- 4H-silicon carbide, W substitutional on Si, 4H polytype, charge -1, spin 3/2, on the hexagonal site of Si, about C3v symmetry, nucleus: C with 3 Si at 1.85 to 1.86 Å and 1 W at 2.03 Å, 2.03 Å from the atom with the most spin, mean of 3 alike: PBEsol on HSE06 geometries (remark: a mean over unlike nuclei or directions) isotropic ¹³C hyperfine coupling constant -7.51 MHz, ¹³C anisotropic hyperfine parameter b (A∥ = a + 2b) 0.53 MHz, atomic spin population (Voronoi partitioning) 0.083 electrons
- C (Fd-3m), As on C's site next to a vacancy of C, charge 0, spin 1/2, about C2h symmetry, nucleus: C with 3 C at 1.51 to 1.54 Å and 1 As at 2.01 Å, with the most spin, mean of 4 alike: PBEsol on HSE06 geometries isotropic ¹³C hyperfine coupling constant 40.4 MHz, ¹³C anisotropic hyperfine parameter b (A∥ = a + 2b) 15.4 MHz, atomic spin population (Voronoi partitioning) 0.132 electrons